Computed values

Formula & Symmetry & Functional & Result \\
\hline
RbBBr4 & Pmn21 & r2SCAN+rVV10 & distance to the next valence band 0.00 eV \\
MgVRh & I4/mmm, no. 139 & r²SCAN & mean Bader basin volume (Mg) 11.9 Å³; mean Bader basin volume (V) 10.9 Å³; mean Bader basin volume (Rh) 26.6 Å³ \\
Zr3Zn2Al4 & C2/m & r²SCAN & shear modulus 86.3 GPa; Young's modulus 208 GPa; Poisson ratio 0.20; density 5.37 g/cm³; hydrostatic bulk modulus 116 GPa; universal anisotropy index 0.26 \\
Y3Rh2Pd & P4/mmm, no. 123 & r²SCAN & states at the Fermi level 0.55 per eV per atom \\
YB & Cmcm, no. 63 & r2SCAN+rVV10 & wavelength (dip in reflectance) 400 nm; reflectance (dip in reflectance) 30 % \\
SrAg2Au3 & P6/mmm, no. 191 & r²SCAN & electrons per atom (filled shells, Ag 4d) 9.9; band centre from the Fermi level (filled shells, Ag 4d) -5.04 eV; electrons per atom (filled shells, Au 5d) 9.8; band centre from the Fermi level (filled shells, Au 5d) -4.63 eV \\
Rb5Np2Cl12 & P-1 & r2SCAN+U & net magnetic moment 0.37 μB/atom \\
La4BiTe3 & I4/mmm, no. 139 & r2SCAN+rVV10 & band centre from the Fermi level (filled shells, Bi 6p) -2.49 eV; electrons per atom (filled shells, Te 5s) 1.6; band centre from the Fermi level (filled shells, Te 5s) -12.24 eV; electrons per atom (filled shells, Te 5p) 4.4; band centre from the Fermi level (filled shells, Te 5p) -4.00 eV \\